Computed values

| crystal | system | functional | remark | transition-state energy relative to the gas-phase reactant [eV] |
|---|---|---|---|---|
| elementary step NH3* → NH2* + H* on (CH3)3CN-covered Mo(110) with 2.9 preadsorbed (CH3)3CN per nm² | 1.75 nm² cell | optB88-vdW//rev-vdW-DF2 | the same calculation in rev-vdW-DF2 missed its lab check on clean surfaces' barriers; any barrier to entering the layer is left out | -0.13 |